DFT results

[r²SCAN+rVV10] Br1 I1 Sn1 (Pnma): density = 5.38 g/cc, decomposition energy (negative if stable) = 22 meV/atom, atomisation energy per atom = 2.80 eV per atom
[r2SCAN meta-GGA] Al5 Co1 Y1 (P4/mmm): density = 3.93 g/cc, decomposition energy (negative if stable) = 12 meV/atom, atomisation energy per atom = 4.28 eV per atom, N(EF) = 0.26 per eV per atom
[r2SCAN meta-GGA] Ir1 Li1 (P63/mmc): density = 12.47 g/cc, decomposition energy (negative if stable) = 26 meV/atom, atomisation energy per atom = 4.61 eV per atom, N(EF) = 0.54 per eV per atom
[r²SCAN+rVV10] MgAl2Se4 spinel: density = 4.24 g/cc, atomisation energy per atom = 3.99 eV per atom
[r²SCAN+rVV10] As1 Hg1 S3 (P-1): density = 5.25 g/cc, decomposition energy (negative if stable) = 51 meV/atom, atomisation energy per atom = 2.72 eV per atom
[r²SCAN+rVV10] AuBr2Cl (I4/mcm): density = 5.50 g/cc, decomposition energy (negative if stable) = 40 meV/atom, atomisation energy per atom = 2.25 eV per atom
[r2SCAN meta-GGA] Be1 Hf2 Si1 (P21/m): density = 10.10 g/cc, decomposition energy (negative if stable) = -7 meV/atom, atomisation energy per atom = 5.99 eV per atom, N(EF) = 0.48 per eV per atom
[r²SCAN+rVV10] Li1 Na1 Sb2 Zn2 (P-4m2): density = 5.22 g/cc, decomposition energy (negative if stable) = 36 meV/atom, atomisation energy per atom = 2.34 eV per atom
[r²SCAN+D4] LaGaGeI (P-3m1): density = 5.69 g/cc, decomposition energy (negative if stable) = 73 meV/atom
[r2SCAN meta-GGA] Cl1 F1 H1 K1 (Ima2): density = 2.02 g/cc, decomposition energy (negative if stable) = 22 meV/atom, atomisation energy per atom = 3.28 eV per atom
[r²SCAN+rVV10] Ag1 Rb1 S1 (Cmcm): density = 4.38 g/cc, decomposition energy (negative if stable) = -10 meV/atom, atomisation energy per atom = 3.14 eV per atom
[r²SCAN+rVV10] K2 Ni1 P1 (Amm2): density = 2.78 g/cc, decomposition energy (negative if stable) = 61 meV/atom, atomisation energy per atom = 2.91 eV per atom
[r²SCAN+rVV10] Be2 Ni2 Y1 (I4/mmm): density = 5.65 g/cc, atomisation energy per atom = 4.65 eV per atom, N(EF) = 0.536 per eV per atom
[r2SCAN meta-GGA] B2 O6 W1 (C2): density = 4.53 g/cc, decomposition energy (negative if stable) = 45 meV/atom, atomisation energy per atom = 6.55 eV per atom
[r2SCAN meta-GGA] K2 O3 Pb2 (R32): density = 5.69 g/cc, decomposition energy (negative if stable) = 37 meV/atom, atomisation energy per atom = 3.65 eV per atom [experiment: K2 O3 Pb2 (cubic, I213): density = 5.98 g/cm³]
[r2SCAN meta-GGA] Al1 Se1 (Pnnm): density = 3.30 g/cc, decomposition energy (negative if stable) = 76 meV/atom, atomisation energy per atom = 3.82 eV per atom